Computed values

compound  symmetry  system  functional  remark  result
hexagonal NiS(10-10) surface  -  5.9 Å film  DFT (PBEsol)  -  work function 5.41 eV
2H-BaNiO3  P63/mmc  Ir substituting for Ni, 1 in 6  evGW0@r2SCAN  -  theoretical widest gap near the Fermi level 1.591 eV; theoretical gap between filled and empty levels 1.591 eV
AlB<sub>6</sub>N<sub>4</sub>P<sub>3</sub>  R3m, rhombohedral  -  r2SCAN+rVV10  doubtful: it includes the strain energy of another functional's geometry  energy of formation -0.58 eV/atom
YAgSSe  P2<sub>1</sub>, monoclinic  As-on-Se substitution (As<sub>Se</sub>), 1 in 8  HSE06 hybrid DFT  -  theoretical widest gap near the Fermi level 1.285 eV; theoretical gap between filled and empty levels 0.231 eV; largest spin moment on one atom 0.216 μB